DFT results

OH on the (111) surface of platinum by r2SCAN+rVV10//rev-vdW-DF2 (remark: the same calculation in rev-vdW-DF2 missed its lab check) → formation energy (against H2O(g) and H2(g)) 0.51 eV
reaction Ru(CH2CHCH2)2(cod)* + O* → Ru(CH2CHCH2)(CH2CHCH)(cod)* + OH* on Ru(0001), cod: 1,5-cyclooctadiene by RPBE//rev-vdW-DF2 (remark: this method puts whole depositions too far uphill) → reaction energy (each species adsorbed separately) -0.60 eV
amorphous In-Ga-Zn oxide (In:Ga:Zn = 1:3:6), O atom (bonded to 1 Ga and 3 Zn; 3.01 Å from the defect) at interstitial H (charge -1; as H on metal; nearest metals Zn at 1.6 Å, Zn at 1.7 Å, Zn at 2.7 Å, Zn at 3.0 Å and Zn at 3.0 Å) by LAK on r2SCAN geometries (remark: such values missed their lab check; a learned potential made the glass; usually not the lowest form at this charge) → quadrupole coupling C_Q of ¹⁷O -2.62 MHz
gaseous CHF2Br⁺, doublet, cation of: bromodifluoromethane by ωB97X-D3(BJ) → zero-point energy 0.606 eV, lowest harmonic wavenumber 124 cm-1, highest harmonic wavenumber 3198 cm-1
diamond cubic Si in Fd-3m, interstitial C next to interstitial C, charge -1, spin 1/2, about Cs symmetry, nucleus: Si with 4 Si at 2.32 to 2.36 Å, 5.12 Å from the atom with the most spin, mean of 2 alike by r2SCAN on HSE06 geometries → net spin on the atom (in its Voronoi cell) 0.017 electrons
polar Pca2₁ phase of HfO2 with 3.12 cat.% Mg and compensating vacancies on 1.56% of O sites, (001) film, -2% biaxial strain, one Hf31MgO63 SQS by r2SCAN+rVV10 → mean Bader charge of Mg 1.76 e, mean Bader charge of Hf 2.72 e, mean Bader charge of O -1.37 e
Ga-N bond breaking by H2SO4(aq) in GaN modeled as a Ga(OH)2(H2O)-NHGa(OH)2(H2O) cluster, extra explicit H2O: 3, etchant: 1 mol/L, preassociated, pathway: metal binds incoming ligand first by ωB97M-V/SMD//B3LYP-D4 (remark: this method missed its lab check; the vibrations don't confirm a saddle; includes the metal's uptake of water; the metal may hold too few waters; forms with a further bridge, which can be much lower, were left out) → electronic energy of the first transition state relative to the separated reactants (Ga-O forms and H transfer) -106.5 kJ/mol
B2Ti in P6/mmm, No. 191, vacancy-assisted copper migration, Ti-site substitutional–vacancy pair, vacancy also on the Ti site by HSE06 on r2SCAN geometries (remark: not checked against measurements; an upper bound; a hybrid on so coarse a k-mesh is unreliable in a metal; activation energies built on it missed their lab check) → migration barrier (within the (001) plane) 4.78 eV